First-principles data

At the DFT (PBEsol) level, N interstitial in a stack of amorphous ZrO$_{2}$ between two TiN(001) electrodes with 5.2 more O per nm² (0.9 Å from the electrode's outer plane at interface 1, 8.6×10¹³ per cm²) (remark: one site in one model; only its sign was checked against measurements) shows an electron barrier shift (positive for an increase in effective work function) of -0.05 eV. At the DFT (PBEsol) level, a Ta vacancy in a stack of amorphous SiO2 between TaN(001) electrodes with 4.0 more O per nm² (in the electrode's outer plane at interface 1, at a site bonded to 5 N + 1 O, 8.0×10¹³ per cm²) (remark: one site in one model; includes another atom's leaving its site; only its sign was checked against measurements) shows an electron barrier shift (positive for an increase in effective work function) of -0.06 eV. According to LAK, La on Al's site in a stack of amorphous Al2O3 between Ru(0001) electrodes (4.1 Å from the electrode's outer plane at interface 1, in the amorphous Al2O3, at a site bonded to 5 O, 10.5×10¹³ per cm²) (remark: one site in one model; the defect moves or rebonds away from this site; only its sign was checked against measurements) has an electron barrier shift (positive for an increase in effective work function) of 0.28 eV. At the DFT (PBEsol) level, H on O's site in a stack of amorphous HfO2 and amorphous SiO2 between TiN(001) electrodes with 1.7 more O per nm² (2.1 Å from the electrode's outer plane at interface 2 (with the amorphous SiO2), at a site bonded to 1 Si + 1 Ti, 8.6×10¹³ per cm²) (remark: one site in one model; only its sign was checked against measurements) shows an electron barrier shift (positive for an increase in effective work function) of -0.12 eV. At the r2SCAN meta-GGA level, N on O's site in a stack of amorphous HfO2 between TiN(001) electrodes (4.5 Å from the electrode's outer plane at interface 1, in the amorphous HfO2, at a site bonded to 3 Hf, 8.6×10¹³ per cm²) (remark: one site in one model; the defect moves or rebonds away from this site; includes a wider rearrangement of the stack; only its sign was checked against measurements) shows an electron barrier shift (positive for an increase in effective work function) of 0.38 eV. At the LAK level, interstitial hydrogen in a monoclinic HfO$_{2}$(010) stack between Mo(110) electrodes (3.5 Å from the electrode's outer plane at interface 1, in the monoclinic HfO2, 9.4×10¹³ per cm²) (remark: one site in one model; the defect moves or rebonds away from this site; only its sign was checked against measurements) shows an electron barrier shift (positive for an increase in effective work function) of -0.09 eV.